Calculated properties

- monoclinic AlNbO4: PBEsol shortest distance from Al to its first shell of neighbours 1.852 Å, longest distance from Al to its first shell of neighbours 1.978 Å